| compound | symmetry | functional | result |
|---|---|---|---|
| Cd$_{2}$ZnSeS$_{2}$ | Cmc2$_{1}$ | PBEsol | highest zone-centre vibration of the computed cell 306.7 cm⁻¹ |
| Ti$_{3}$Mn$_{3}$Ir$_{2}$RhSn$_{3}$ | Imm2 | r2SCAN | highest zone-centre vibration of the computed cell 283.3 cm⁻¹; energy of mixing from TiMnRhSn and TiMnIrSn in the F-43m structure -0.395 meV/atom |
| ZrTaNb$_{2}$Ge$_{2}$ | P4mm | PET-OMAD-S (machine-learned potential) | highest zone-centre vibration of the computed cell 289.8 cm⁻¹ |
| ordered Ba$_{0.2}$Sr$_{0.2}$Ca$_{0.6}$O | Cm | r2SCAN | highest zone-centre vibration of the computed cell 470.4 cm⁻¹; energy of mixing from BaSr4O5 and BaCa4O5 in the C2/m structure 11.64 meV/atom |
| ordered Al$_{0.75}$In$_{0.25}$Sb | P$\bar{4}$3m | PBEsol | highest zone-centre vibration of the computed cell 319.4 cm⁻¹; energy of mixing from InSb and AlSb in the F-43m structure 5.990 meV/atom |
| Ge$_{6}$SeS$_{5}$ | Cm | r²SCAN+rVV10 | highest zone-centre vibration of the computed cell 335.9 cm⁻¹; energy of mixing from GeSe and GeS in the R-3m structure 1.175 meV/atom |